First-principles data

crystal & space group & method & remark & E$_f$ [eV/atom] & measured \\
\hline
WO2 & I41/amd & DFT (r2SCAN) & - & -1.88 & WO2 (P21/c): formation enthalpy = -580 kJ/mol (298 K) \\
CoTeI & P2$_1$/m & DFT (LDA) & doubtful: it includes the strain energy of another functional's geometry & -0.29 & - \\
CuGa2SbSe2 & I-4m2 & MS2 & - & -0.28 & - \\
Cd2Zn2SeTe3 & Pmm2 & DFT-PBEsol & - & -0.42 & - \\